DFT results

According to GGA-PBEsol, Ca5Y4Ge10 in Cmmm has a mean atomic volume of 23 Å³ per atom. At the r²SCAN level, the (110) surface of HfNbC2 in P4/nmm (remark: on (110), with the saddle 0.39 eV below the gas) shows a r²SCAN barrier height E_b for dissociative chemisorption of gaseous H2O of 0.00 eV. According to HSE, La4Mg3W3O18 in C2/m has a theoretical energy band gap of 4.3 eV. At the r2SCAN+rVV10 level, CsBO2 in R-3c shows an elongation ratio of the Wulff shape of 1, a flatness of the Wulff construction of 1.65, a percentage area of the main crystallographic form in the equilibrium habit of 45 %, a Wulff-averaged surface energy of 0.35 J/m², a formation energy of a 5 nm nanoparticle of -2.417 eV per atom and a sphericity Ψ of the equilibrium particle shape of 0.90. According to HSE06+D3, CsW6O16F5 in P1 has a formation enthalpy of -2.2 eV per atom. According to r2SCAN+U, NiGeO2(110) surface in P1 (remark: may be polar) has a surface energy σ of 0.7 J/m². At the r2SCAN+rVV10 level, BC9N2 in Pm shows a layer exfoliation energy of 29.0 meV/Å^2 and an exfoliation energy per unit area without the van der Waals term of 12.5 meV/Å^2. At the r2SCANh level, MgBeGeO4 in Pnma shows a theoretical direct band gap of 6.05 eV, a theoretical E_gap with SO coupling of 6.05 eV, a calculated density of 4.42 g/cm³ and an energy relative to the most stable decomposition products of 23 meV/atom. At the r2SCAN+rVV10 level, CoAlSi2Te6 in R3 shows a calculated density of 5.54 g/cm³, an energy relative to the most stable decomposition products of 50 meV/atom and a cohesive energy of 3.55 eV per atom. Experimentally, CuInS2 (chalcopyrite) has a band gap of 1.5 eV (direct, rounded value). At the PBE0 level, CuAu-ordered CuInS2 in P-4m2 shows a theoretical energy band gap of 1.9 eV. Measurements on Fe3N (P6322) find a saturation moment per atom of 1.51 μB (average per Fe atom). At the r²SCAN level, Fe3N in C2221 shows a magnetic moment of 0.0 μ_B/atom. At the r2SCAN+rVV10, against HSE06's band edges level, a Be-on-Al substitution in Al3SbI6 in Cm shows an E_A − E_V of 0.46 eV, a depth of the defect's deepest level from the nearer band edge of 0.46 eV, an acceptor-related photoluminescence band maximum ħω_max of 1.07 eV and a classical energy barrier to non-radiative capture at the defect of 0.57 eV. According to r²SCAN, Sc2HfN3 in P63/mmc has a mean atomic volume of 11 Å³ per atom. At the r²SCAN level, V13In2 in P4/mmm shows a formation enthalpy of 0.0 eV per atom. At the r²SCAN level, Sc7AlO12(0001) surface in R-3 shows a surface energy σ of 1.5 J/m². According to r²SCAN, Sr3Ir2O9 in R-3c has a shear elastic modulus of 20 GPa and a Young modulus of 55 GPa. According to r2SCAN+U, Sr3CrO5 in P4/ncc has a theoretical energy band gap of 2.0 eV. According to r²SCAN, Ni2SnSe3 in P21 has a shear elastic modulus of 46 GPa and a Young modulus of 115 GPa. According to r²SCAN, 6H-perovskite Ba3ZnRu2O9 has a shear elastic modulus of 53 GPa and a Young modulus of 138 GPa. According to r²SCAN, Rb3Pd9Ge4Si2 in Imma has a theoretical energy band gap of 0.0 eV. According to r²SCAN, Fe2PtB in Cmcm has a largest atomic magnetic moment of 3.15 Bohr magnetons, a magnetization of 0.14 T, a magnitude of the spin polarization at the Fermi level of 3 % and an E(lowest non-FM order) − E(FM) of -39 meV per magnetic atom. According to r²SCAN, Cs2TiTeS2(112) surface in Cmcm has a surface energy σ of 0.2 J/m². At the r²SCAN level, W15Ga in Pm-3m shows a calculated density of 18.55 g/cm³, a cohesive energy of 7.58 eV per atom and a density of states at the Fermi energy of 0.389 per eV per atom. According to r2SCAN+rVV10, cubic perovskite RbNbO3 has a formation enthalpy of -2.7 eV per atom.